Calculated properties

HSE run on monoclinic hafnium dioxide in P2_1/c, lithium-strontium pair (Li_i–Sr_Hf), charge 0, spin 1/2, about C1 symmetry, nucleus: O with 1 Li at 2.01 Å, 2 Hf at 2.02 to 2.10 Å, 1 O at 2.11 Å and 1 Sr at 2.46 Å, 2.11 Å from the atom with the most spin (remark: this charge is never the stable one) finished: ¹⁷O principal hyperfine coupling constant (smallest in magnitude) = 12.1 MHz, ¹⁷O A-tensor eigenvalue of intermediate magnitude = 13.7 MHz, principal component of A(¹⁷O) with the largest absolute value = -202 MHz, core contribution to the ¹⁷O Fermi contact term = 61.3 MHz